Simulation summary

Task: estimate the r²SCANh result for CuFeRh2O5 in P-6m2.
Answer: volume 11.2 Å³/atom

Task: estimate the r²SCAN+rVV10 result for Sr3Bi2O in Cmcm.
Answer: volume 30.6 Å³/atom

Q: What does DFT (r2SCAN) give for CaZnSe2 in Pnma?
A: The calculated band gap is 2.33 eV.

Q: What does r²SCAN+rVV10 give for CuMoS2 in P21/c?
A: The density is 5.68 g/cm³, the energy above competing phases is 34 meV/atom, the cohesive energy is 4.78 eV/atom and the states at Fermi level is 0.10 per eV per atom.